formula, system, method, remark, force pulling the Br back (at 16.59 fs) [eV/Å], force pulling the Br back (at 35.61 fs) [eV/Å], force pulling the Br back (at 53.97 fs) [eV/Å], force pulling the Br back (at 79.98 fs) [eV/Å], force pulling the Br back (at 111.11 fs) [eV/Å], force pulling the Br back (at 140.53 fs) [eV/Å]
"initially bare Mo(110), then modified (added Br: 4.8 per nm²)", "recoil ejection of Br from the surface, kick along the outward normal to the Br atom, which has 3 Br-Mo bonds to the surface and is outermost, 0.84 nm² cell at 0 K, one trajectory after a recoil of 4.395 eV", r2SCAN molecular dynamics, the fragment may still share charge with the slab where its flight was stopped, 1.83, 1.75, 1.42, 1.00, 0.55, 0.34